First-principles data

Calculations on Si2H6* → SiH3SiH2* + H* on Mo(110) precovered with 2.7 N(CH3)2/nm² (1.12 nm² cell) with rev-vdW-DF2 (remark: this method missed its lab check on clean surfaces' barriers; no saddle was found on the path; a reactant or product has no intact minimum; further bonds break past the saddle) yield an energy of the proposed path's top relative to the gas-phase reactant of -0.24 eV. With optB88-vdW//rev-vdW-DF2, we obtain for the surface reaction Zn(C2H5)Cl_ads → Zn(C2H5)_ads + Cl_ads on single-crystal Ru(0001) (remark: the same calculation in rev-vdW-DF2 missed its lab check; no saddle, as the path falls straight to the products; a reactant or product has no intact minimum) an energy of the proposed path's top relative to the gas-phase reactant of -1.40 eV.